Calculated properties

MACE-MPA-0 (machine-learned potential) run on PtZnPb2O6 (space group R3), R3 order with 40% unlike pairs finished: total energy minus that of the R3 configuration in which 68% of pairs are unlike = -4.376 meV atom⁻¹